Calculated properties

Task: estimate the r²SCAN-D4//ωB97X-D3(BJ) result for dissociative electron attachment to gas-phase Nb(CF₃)Cl₄ forming CF₃⁻ and NbCl₄ (remark: not checked against measurements).
Answer: thermodynamic threshold energy at 0 K 0.02 eV

Task: estimate the PBEsol ΔSCF on r²SCAN+rVV10 geometries result for a surface Ga atom (bonded to 4 O, and to O of the adsorbate; 2.3 Å below the adsorbate-free surface's top heavy atom) beside the adsorbed product of the step O-SnMe(NMe2)2* + H2O → O-SnMe(NMe2)(OH)* + HNMe2 (earlier: SnMe(NMe2)3 binds at O-H and loses NMe2 as HNMe2) on amorphous InGaZnO4 with 6.9 OH per nm² (coverage 0.86 per nm²) (remark: its lab check passed, but had no case like this; one small patch, and a learned potential made the glass; the surface is metastable, as it has a lower form; its calibration, in a metal, may not carry over; the product may have lower forms).
Answer: binding energy E_b of the gallium 2p3/2 level with respect to the vacuum level of the surface without adsorbates (calibrated to one measured line) 1121.98 eV